DFT results

* amorphous InGaZnO₄ cooled from the melt at 270 K/ps, O atom (bonded to 2 In and 1 Ga; 2.65 Å from the defect) at interstitial H (charge -1; as H on metal; nearest metals Zn at 1.6 Å, Zn at 2.0 Å, In at 2.7 Å, Ga at 2.8 Å and Zn at 3.1 Å): HSE06 on r2SCAN geometries (remark: such values missed their lab check; a learned potential made the glass; usually not the lowest form at this charge; includes a lasting rearrangement of the glass) ¹⁷O C_Q 4.82 MHz
* gas-phase reaction SnFCl3 → SnFCl2 + Cl: ωB97M(2)//PBE0-D3(BJ) bond strength as the dissociation enthalpy at T = 298 K 352.8 kJ/mol
* diamond cubic Si in Fd-3m, interstitial Fe next to interstitial H, charge +1, spin 1, about Cs symmetry, nucleus: Si with 4 Si at 2.35 to 2.38 Å and 1 Fe at 2.83 Å, 2.83 Å from the atom with the most spin, mean of 2 alike: r2SCAN on HSE06 geometries (remark: the isotropic part lacks core polarization) ²⁹Si isotropic hf coupling (Axx + Ayy + Azz)/3 -7.19 MHz, b(²⁹Si) (A∥ = a + 2b) -0.86 MHz
* CsCl-type RuAl(110) with 7.9 Cl/nm² at its interface with another CsCl-type RuAl(110), listed in order from bottom to top, close-packed rows aligned in plane: RPBE (remark: the same calculation in r2SCAN missed its lab check; an idealized interface; a small or negative work is unsure) work of separation along the weakest cleavage plane 0.00 J m⁻²
* wurtzite Al₀.₆₇Sc₀.₃₃N alloyed with La at 16.7% of the cation sites, (0001) film with εxx = εyy = +2% in the film plane, one Al₂₄Sc₁₆La₈N₄₈ SQS supercell, all dipoles reversed together via the layered hexagonal structure: PBEsol (remark: not checked against measurements) energy barrier for polarization reversal 142.7 meV per formula unit, ΔE between final and initial polarization states, E_final − E_initial, with dopants kept on their original sites 6.4 meV per formula unit, switched charge density along c divided by two (Ps) 80.6 μC cm⁻²
* cubic Mo in Im3̄m, substitutional Pd (Mo site) at the 1/2⟨111⟩ dislocation of edge character, 1/2⟨111⟩(110) slip system, dislocation line along ⟨112⟩, one defect every 7.7 Å along the dislocation: PBEsol (remark: the same calculation in r2SCAN missed its lab check in other metals) defect–dislocation binding energy, positive for attraction 0.98 eV
* the gas-phase reaction WO(NMe2)4 → W(O)H(NMe2)3 + MeN=CH2: transition-state theory on r2SCAN-D4//PBE0-D3(BJ) (remark: not checked against measurements) log10 k_uni (s⁻¹) in the high-pressure limit at 200 °C -5.7, log10 k_uni (s⁻¹) in the high-pressure limit at 300 °C -2.5, log10 k_uni (s⁻¹) in the high-pressure limit at 400 °C -0.3
* XeF₂ adsorbate on a clean CoSi₂(111) substrate ending in a Si/Co/Si trilayer, coverage 0.91 per nm², reacted: split into Xe (unbound) and 2 × F (on Si), 2 Xe-F bonds opened: r2SCAN+rVV10 shortest F_ads–Si_surf bond distance 1.61 angstrom
* gaseous Ga(allyl)Me2, name: (allyl)dimethylgallium: CCSD(T)//ωB97X-D3(BJ) (remark: not checked against measurements) vertical ionization energy 8.53 eV, IP_ad 7.65 eV, EA (adiabatic) 0.13 eV, anion vertical electron detachment energy (VEDE) 0.85 eV
* w-AlN, point defect Pt_{Al}, net charge -3, off-centre Pt in the optimised geometry: r2SCAN interatomic distance between Pt and the 3rd through 4th nearest of the nitrogen atoms neighboring it or its unrelaxed position 2.50 angstrom, longitudinal spring constant between platinum and its 3rd through 4th nearest nitrogen atoms among the neighbors of its relaxed and initial positions 1.6 eV/Å²
* bare Cu(111), ordered monolayer of C6H6O (R-OH → RO* + ½ H2, R = phenyl), 3.64 molecules per nm², 1 per cell: r2SCAN+rVV10 on rev-vdW-DF2 geometries (remark: this kind of calculation missed its lab check; such changes were mostly too negative) work function change upon coating -0.57 eV
* gas-phase electron-impact dissociative ionization RuO₃F + e⁻ → F⁺ + RuO₃ + 2e⁻: B2GP-PLYP-D3(BJ)//ωB97X-D3(BJ) (remark: not checked against measurements) thermochemical reaction threshold ΔE(0 K) 19.77 eV